First-principles data

Task: estimate the LDA result for ordered Cd0.5Zn0.5In2O4 (R3m).
Answer: cell volume per atom 13 Å^3/atom

Task: estimate the HSE06 result for O2RbSc (P4/nmm) (external pressure of 3 GPa) (remark: doubtful: it includes the strain energy of another functional's geometry).
Answer: enthalpy relative to the P63/mmc phase 50.86 meV per atom